{"formula": "ScRh₂Ag", "sg": "#123", "xc": "PET-OMat-S (machine-learned potential)", "volume [Å³ per atom]": 16.1}
{"formula": "Al₂CO", "sg": "#122", "xc": "rMS-RPBEl", "computed band gap [eV]": 2.06}